First-principles data

Task: estimate the r2SCAN + spin-orbit coupling result for wurtz-stannite Ag2CdSnS4 (remark: The undoped crystal's own electrons and holes change the coefficient by 10 μV/K or more up to 10¹⁹ per cm³ at 900 K, and the second set's often at heavier doping and lower temperature too. Those values hang on the gap, and on giving electrons and holes the same relaxation time. r2SCAN usually makes a gap too narrow. HSE06 gives these bands a gap of 1.41 eV).
Answer: undoped conductivity over relaxation time (a, 600 K) 0.0035 ×10¹⁸ per Ω m s, undoped conductivity over relaxation time (a, 900 K) 0.071 ×10¹⁸ per Ω m s, undoped conductivity over relaxation time (b, 600 K) 0.0026 ×10¹⁸ per Ω m s, undoped conductivity over relaxation time (b, 900 K) 0.055 ×10¹⁸ per Ω m s, undoped conductivity over relaxation time (c, 600 K) 0.0030 ×10¹⁸ per Ω m s and undoped conductivity over relaxation time (c, 900 K) 0.064 ×10¹⁸ per Ω m s

Q: What does r²SCAN give for DyWO4Cl (C2/m) (remark: without LO-TO splitting)?
A: The top optical phonon is 1003 cm⁻¹.

Task: estimate the PBEsol+U result for Ca2CuRh3O8 (Cm).
Answer: largest longitudinal e 0.81 C/m², largest longitudinal d 40.9 pC/N, largest shear d 69.2 pC/N, size of hydrostatic d 8.7 pC/N, largest longitudinal g 190 mV m/N and largest thickness coupling k2 3.4 %

Task: estimate the r2SCAN+rVV10 result for Sb5Se8 (F-43m).
Answer: volume 31.1 Å³ per atom